Compound	Symmetry	System	Method	Remark	Result
BaV4O10	C2/m	(001) surface	r²SCAN	-	ionization energy 5.45 eV
Sr7Ag24BeF48	P1	-	r²SCAN	-	V/N 15.4 Å^3/atom
Ta6Au2C3	P-3m1, No. 164	-	r²SCAN	-	V/N 14.5 Å^3/atom
ScZr4ZnSb2	I4/mcm	-	r2SCAN+rVV10	-	K0 112 GPa
EuMg8Hg23Te32	P-42m, No. 111	-	r2SCAN+rVV10	-	D_calc 6.75 g/cc; E_compound − E_competing phases 31 meV per atom; crystal binding energy relative to isolated atoms 2.19 eV/atom
Co4GeB	Pnma, No. 62	-	r²SCAN	-	E_f -0.05 eV/atom
RbGeI2Cl	Cm, No. 8	-	G₀W₀@r2SCAN (with r2SCAN's spin-orbit coupling added)	-	calculated smallest direct gap from G0W0 with spin-orbit coupling 1.26 eV; lowest direct bandgap relative to the fundamental bandgap (one-shot GW with spin-orbit interaction) 0.00 eV
Sn2GeO6	P21/c, No. 14	-	r2SCAN+rVV10	-	D_calc 6.84 g/cc; E_compound − E_competing phases 40 meV per atom; crystal binding energy relative to isolated atoms 4.98 eV/atom
Hg3MoTe2	P-6m2, No. 187	-	r²SCAN	-	net magnetization 0.00 Bohr magnetons per atom
IrO	P42/mmc, No. 131	-	r²SCAN	-	V/N 11.5 Å^3/atom
Sr7Ru12O36(O2)2	P1	-	r²SCAN	-	D_calc 4.95 g/cc; E_compound − E_competing phases 24 meV per atom; crystal binding energy relative to isolated atoms 5.04 eV/atom
TlBi5B10O24	Pm, No. 6	-	HSE06+D3	-	calculated bandgap 3.21 eV
NiAuSn2	P-3m1, No. 164	-	r²SCAN	-	D_calc 10.48 g/cc; E_compound − E_competing phases -27 meV per atom; crystal binding energy relative to isolated atoms 3.85 eV/atom; DOS(EF) 0.47 per eV per atom
Th2PO2	P-3m1	(10-14) surface	PBEsol	-	electron work function 2.64 eV
Ta2W2As	P4/nmm	-	r²SCAN	-	D_calc 15.78 g/cc; crystal binding energy relative to isolated atoms 7.18 eV/atom; DOS(EF) 0.286 per eV per atom
CdBeS2	I-42d, No. 122	-	r²SCAN	-	E_f -0.98 eV/atom
Cs3SbO4	Pmmn	-	r²SCAN	-	D_calc 4.75 g/cc; E_compound − E_competing phases 7 meV per atom; crystal binding energy relative to isolated atoms 3.70 eV/atom
MoAlSi(131) surface	C2, No. 5	-	r²SCAN	-	surface formation energy 2.11 J/m^2
KYZrO4	Pmc21, No. 26	-	r²SCAN	-	V/N 14.3 Å^3/atom
Ni4Zn2Si6H	Cmm2, No. 35	NSP calculation	r²SCAN	-	V/N 12.5 Å^3/atom
Ba7Mg2Au10	Immm, No. 71	-	r²SCAN	-	shear modulus G 16 GPa; E-modulus 41 GPa
Fe7Au	P4/mmm	(001) surface, slab: large	RPBE	-	Ead of H using RPBE -0.17 eV; Ead of N using RPBE -0.68 eV; difference in energy of adsorption (H minus N) at the GGA-RPBE level 0.51 eV
Hf6C5As2(0001) surface	P-3m1, No. 164	-	r2SCAN+rVV10	-	surface formation energy 0.29 J/m^2
MgIn30MoO32	P4mm, No. 99	-	r²SCAN	the magnetic order is undecided	net magnetization 0.03 Bohr magnetons per atom
MgHf3O	Pm-3m	-	r2SCAN+rVV10	-	net magnetization 0.00 Bohr magnetons per atom
Zn7TlInGe7As16	P1, No. 1	-	HSE06	-	net magnetization 0.00 Bohr magnetons per atom
NbW2B	Cmcm, No. 63	-	r²SCAN	-	E_f -0.41 eV/atom
K2H2C(CO3)	P-1, No. 2	-	r2SCAN+rVV10	-	calculated bandgap 3.96 eV
La4OsMo5O24	P1, No. 1	-	r2SCANh	-	calculated minimum vertical gap between the valence and conduction bands 2.60 eV; D_calc 5.23 g/cc
In2S(10-12) surface	P63/mmc, No. 194	-	r²SCAN	perhaps lowered by a distortion	surface formation energy 0.16 J/m^2
CuCdGeO4(001) surface	Imma, No. 74	slab: large	the study of adsorption in HSE06 (starting from r2SCAN's structures)	-	adsorption energy E_ads of OH calculated with the HSE06 hybrid functional 0.85 eV
HfPt3Ag2	P4mm, No. 99	-	r²SCAN	-	shear modulus G 76 GPa; E-modulus 201 GPa